First-principles data

PET-MAD-S 1.6 (machine-learned potential) run on CaZrHf2O7 (C2), under biaxial strain of +1% in the (001) plane finished: volume = 15.5 Å³/atom